Compound & Theory & Remark & Enthalpic barrier at 298 K from infinitely separated reactants along the singlet reaction path [kJ mol⁻¹] \\
\hline
the gas-phase protolysis Pt(MeCp)(CH3)3 + CH3C(O)OH → Pt(CH3C(O)O)(MeCp)(CH3)2 + CH4 & PW6B95-D3(BJ)//ωB97X-D3(BJ) & the same calculation in ωB97M-V missed its lab check on activation energies & 123.4 \\